compound & symmetry & functional & result \\
\hline
H$_6$IrMgNa & F-43m & PBEsol & elastic stiffness constant C$_{44}$ 35.83 GPa; polycrystalline Poisson's ratio ν (Hill average) 0.239; longitudinal wave speed c$_L$ in a polycrystal 4.476 km s⁻¹; v$_t$ (polycrystal) 2.621 km s⁻¹; Debye temperature from elastic wave velocities 420.8 K \\
CuInIrZr & F-43m & HSE03 & elastic stiffness constant C$_{44}$ 73.53 GPa; polycrystalline Poisson's ratio ν (Hill average) 0.369; longitudinal wave speed c$_L$ in a polycrystal 4.460 km s⁻¹; v$_t$ (polycrystal) 2.030 km s⁻¹; Debye temperature from elastic wave velocities 265.2 K \\
La$_2$PPt$_2$Sb & P3m1 & PET-OMat-S (machine-learned potential) & elastic stiffness constant C$_{44}$ 31.45 GPa; polycrystalline Poisson's ratio ν (Hill average) 0.352; longitudinal wave speed c$_L$ in a polycrystal 3.728 km s⁻¹; v$_t$ (polycrystal) 1.780 km s⁻¹; Debye temperature from elastic wave velocities 207.8 K \\
HgMgO$_2$ & R-3m & PBEsol+D3(BJ) & elastic stiffness constant C$_{44}$ -0.07 GPa \\
BaSrAuP & F-43m & HSE06 & elastic stiffness constant C$_{44}$ 16.87 GPa; polycrystalline Poisson's ratio ν (Hill average) 0.267; longitudinal wave speed c$_L$ in a polycrystal 3.374 km s⁻¹; v$_t$ (polycrystal) 1.903 km s⁻¹; Debye temperature from elastic wave velocities 205.8 K \\
SrPdP & P-6m2 & MACE-MPA-0 (machine-learned potential) & elastic stiffness constant C$_{44}$ 32.07 GPa; polycrystalline Poisson's ratio ν (Hill average) 0.302; longitudinal wave speed c$_L$ in a polycrystal 4.660 km s⁻¹; v$_t$ (polycrystal) 2.481 km s⁻¹; Debye temperature from elastic wave velocities 293.7 K \\
AsBrS & P6$_3$mc & PET-OMat-S+D3(BJ) (machine-learned potential) & elastic stiffness constant C$_{44}$ 9.75 GPa; polycrystalline Poisson's ratio ν (Hill average) 0.272 \\
ORbTl & R3m & MACE-MPA-0 (machine-learned potential) & elastic stiffness constant C$_{44}$ 7.15 GPa; polycrystalline Poisson's ratio ν (Hill average) 0.321; longitudinal wave speed c$_L$ in a polycrystal 2.438 km s⁻¹; v$_t$ (polycrystal) 1.251 km s⁻¹; Debye temperature from elastic wave velocities 142.0 K \\
CaTaNO2 & P4mm, #99 & PBEsol & elastic stiffness constant C$_{44}$ 59.72 GPa; polycrystalline Poisson's ratio ν (Hill average) 0.296; longitudinal wave speed c$_L$ in a polycrystal 5.587 km s⁻¹; v$_t$ (polycrystal) 3.007 km s⁻¹; Debye temperature from elastic wave velocities 424.4 K \\
Au$_2$Co$_2$Mo & P-3m1 & EAM (force field) & elastic stiffness constant C$_{44}$ 35.46 GPa; polycrystalline Poisson's ratio ν (Hill average) 0.391; longitudinal wave speed c$_L$ in a polycrystal 3.821 km s⁻¹; v$_t$ (polycrystal) 1.614 km s⁻¹; Debye temperature from elastic wave velocities 221.9 K \\
MoTa$_3$W$_2$ & P3m1 & EAM (force field) & elastic stiffness constant C$_{44}$ 93.39 GPa; polycrystalline Poisson's ratio ν (Hill average) 0.316; longitudinal wave speed c$_L$ in a polycrystal 4.729 km s⁻¹; v$_t$ (polycrystal) 2.453 km s⁻¹; Debye temperature from elastic wave velocities 319.4 K \\
BeHgP$_4$Si$_2$ & I-4 & PET-MAD-S 1.6 (machine-learned potential) & elastic stiffness constant C$_{44}$ 66.64 GPa; polycrystalline Poisson's ratio ν (Hill average) 0.254; longitudinal wave speed c$_L$ in a polycrystal 6.077 km s⁻¹; v$_t$ (polycrystal) 3.489 km s⁻¹; Debye temperature from elastic wave velocities 433.5 K \\